Calculated properties

Cu2 Ni1 Sc3 in Cmmm, No. 65 by r2SCAN → a 4.542 Å, b 13.57 Å, unit-cell parameter c 3.209 Å, theoretical density 5.384 g/cm³, avg. NN distance rNN 2.748 Å, minimum distance from Ni to its nearest neighbors 2.726 Å
Mo1 O4 Zn1 in P21/c, No. 14 by HSE06 → a 6.016 Å, b 10.26 Å, unit-cell parameter c 11.80 Å, theoretical density 2.382 g/cm³, avg. NN distance rNN 1.777 Å, conventional unit-cell parameter β 120.4 degrees [experimental value: Mo1 O4 Zn1 (P-1): density 4.34 g/cm³]